DFT results

formula	space group	case	functional	remark	result
ScTa3O6	P-62m	-	r²SCAN	-	density 9.51 g/cm³; energy above competing phases 58 meV/atom; cohesive energy 7.40 eV/atom
Ga2BiSb2	P3m1, trigonal	gap: HSE06, wavelength: 365, period: 100, width: 30, height: 150	r2SCAN, with independent particles	-	film's refractive index n at 365 nm 3.26; film's extinction coefficient k at 365 nm 3.28
WC-type ZrS	-	-	r²SCAN	only rough, in a semimetal	ratio of the second-greatest to the greatest of the three principal plasma energies 0.94
Gd2Si2O7	P21/c	-	r²SCAN	-	shear modulus 54 GPa; Young's modulus 139 GPa
Cs3WPTe3	Pnma, orthorhombic	-	r2SCAN+rVV10	-	formation energy -0.73 eV per atom
Mg5Ag2Sb4	I-4	(110) surface	r²SCAN	-	surface energy 0.51 J/m²
TlGa3Al4I16	P2	-	HSEsol	-	theoretical band gap 3.68 eV
TiTa4N6	P6322, hexagonal	(21-30)-oriented surface	r²SCAN	-	work function 4.04 eV